First-principles data

## cubic indium oxide, interstitial N atom, charge 0, spin 1/2, about C1 symmetry, nucleus: In with 5 O at 2.12 to 2.24 Å and 1 N at 2.16 Å, 2.16 Å from the atom with the most spin
HSE06 results
remark: the isotropic part lacks core polarization
smallest-magnitude principal value of the ¹¹⁵In hyperfine tensor: -37.7 MHz
intermediate-magnitude principal value of the ¹¹⁵In hyperfine tensor: -55.8 MHz
principal ¹¹⁵In hyperfine coupling constant of largest magnitude: -58.5 MHz